Compound; Space group; System; Theory; Remark; Result
LiCuCO3; P21/c; F on O's site, site 4e at 0.15 0.24 0.45; HSE06; further charges may be stable; "transition level above valence band (+1/-1) 1.20 eV; transition level below conduction band (+1/-1) 2.36 eV"
tetragonal rutile O2Sn; -; zinc–zinc complex (ZnSn–ZnSn); r2SCAN; "the host may rearrange around Zn_Sn–Zn_Sn(0); the host may rearrange around Zn_Sn–Zn_Sn(-1)"; transition level above valence band (0/-1) 0.27 eV